First-principles data

harmonic transition-state theory on optB88-vdW//rev-vdW-DF2 predicts that the reaction H2O* + Cl* → HCl* + OH* on Si-terminated C54-TiSi2(111) (remark: the same calculation in rev-vdW-DF2 missed its lab check on barriers) has a log10 of the forward rate constant in s⁻¹ (200 °C, per site at unit coverages) of 10.1, a log10 of the forward rate constant in s⁻¹ (300 °C, per site at unit coverages) of 10.4, a log10 of the forward rate constant in s⁻¹ (400 °C, per site at unit coverages) of 10.6 and a log10 of the backward rate constant in s⁻¹ (300 °C, per site at unit coverages) of 11.4.
harmonic transition-state theory on optB88-vdW//rev-vdW-DF2 predicts that cleavage of fluorine from surface-bound SiH2F2, with SiH2F and F both staying adsorbed, on NiSi2(111) terminated by silicon (remark: the same calculation in rev-vdW-DF2 missed its lab check on barriers) has a log10 of the forward rate constant in s⁻¹ (200 °C) of 1.6, a log10 of the forward rate constant in s⁻¹ (300 °C) of 3.3, a log10 of the forward rate constant in s⁻¹ (400 °C) of 4.6, a log10 of the backward rate constant in s⁻¹ (300 °C, per site at unit coverages) of -1.0 and a log10 of the reaction probability per collision from the gas (300 °C) of -9.6.
harmonic transition-state theory on optB88-vdW//rev-vdW-DF2 gives the reaction Co(CH3N(CH2)CH2CH2N(CH3)CH3)* → Co* + CH3N(CH2)CH2CH2N(CH3)CH3* on Co/Si-terminated CoSi(100) (remark: the same calculation in rev-vdW-DF2 missed its lab check on barriers; DFT didn't follow the whole path) a log10 of the forward rate constant in s⁻¹ (200 °C) of -9.0, a log10 of the forward rate constant in s⁻¹ (300 °C) of -5.2, a log10 of the forward rate constant in s⁻¹ (400 °C) of -2.5 and a log10 of the backward rate constant in s⁻¹ (300 °C, per site at unit coverages) of 2.0.
harmonic transition-state theory on r²SCAN+rVV10//rev-vdW-DF2 gives the reaction CH2N* → HCN* + H* on Mo(111) (remark: the same calculation in rev-vdW-DF2 missed its lab check on barriers) a log10 of the forward rate constant in s⁻¹ (200 °C) of 9.7, a log10 of the forward rate constant in s⁻¹ (300 °C) of 10.4, a log10 of the forward rate constant in s⁻¹ (400 °C) of 10.8 and a log10 of the backward rate constant in s⁻¹ (300 °C, per site at unit coverages) of 3.6.